DFT results

PET-OMat-S (machine-learned potential) run on FeIr2 (Fmmm, orthorhombic) finished: Voigt–Reuss–Hill shear modulus = 193.2 GPa, Hill-averaged Young's modulus = 475.0 GPa, polycrystalline Poisson's ratio ν (Hill average) = 0.229, speed of sound (longitudinal, polycrystalline) = 5.457 km/s, speed of sound (shear waves, polycrystal) = 3.234 km/s, Debye temperature derived from elastic moduli = 451.3 K
r2SCAN+SOC run on MnBO3 (R-3c) finished: maximum local spin moment = 3.872 Bohr magnetons, largest absolute orbital contribution to an atom's magnetic moment = 0.014 Bohr magnetons
DD-r2SCANH run on C6H10N2O4 (Ibam) finished: calculated smallest direct gap = 3.802 eV
evGW0@r2SCAN run on Rb2PbSe2O8 (R-3m) finished: calculated electronic band gap = 6.53 eV
PBEsol run on HfZrTaS6, 2D sheet, isotropic in-plane strain of -1.2% (remark: doubtful) finished: WF = 5.34 eV
BEEF-vdW run on Li4RuO4 (I4/m) finished: E_f = -1.68 eV/atom
AM05 run on Ti2FeCu (P4/mmm, tetragonal) finished: E_f = -0.24 eV/atom
SevenNet-0 (machine-learned potential) run on InScN2 (P-3m1), P-3m1 order with 25% unlike pairs finished: total energy with respect to the P-3m1 configuration with 50% unlike-atom pairs = -13.85 meV atom⁻¹